Simulation summary

* a-InGaZnO4 cooled at a rate of 270 × 10¹² K/s, O atom (bonded to 2 In and 1 Zn; to 2 In and 2 Zn without the defect; 3.03 Å from the defect) at an O vacancy holding one H (charge -1; as H on metal; the missing O was bonded to 1 In, 1 Ga and 2 Zn; nearest metals Zn at 1.8 Å, In at 2.0 Å, Ga at 2.2 Å, Zn at 2.3 Å and In at 3.4 Å): r²SCAN (remark: such values missed their lab check; a learned potential made the glass; it may ionize in a larger cell; metals trap two of the electrons, and in HSE06 such forms are almost never as stable as charge +1; includes a lasting rearrangement of the glass) ¹⁷O quadrupole coupling constant (C_Q) 4.16 MHz, η (EFG) 0.61